Calculated properties

compound, symmetry, system, experiment, method, remark, directional harmonic mean hole mass ⟨1/mh*⟩⁻¹ [m_0]
Sc2O2S, "P6_3/mmc, no. 194", -, -, PBE, -, 0.898
CsLiSnN2, "P-4m2, no. 115", -, -, PBE, -, 1.516
In3V3N8, "Pm, no. 6", -, -, PBE, doubtful, 1.731
BAl3N4, "C2/m, no. 12", -, -, PBEsol, -, 0.863
zinc blende CdS, -, -, "CdS (wurtzite, P63mc): hole mass = 0.8 m_e", LDA+SOC, -, 0.245
ordered W0.25Mo0.75Te2, "Imm2, no. 44", -0.5% uniaxial deformation along [100], -, rev-vdW-DF2, doubtful, 1.533
InGa2PAs2, Imm2, -1% biaxial strain in the (001) plane, -, PBE, -, 0.085
MgGe2ZrO5, "P3m1, no. 156", +1.5% (0001) biaxial strain, -, optB88-vdW, -, 4.073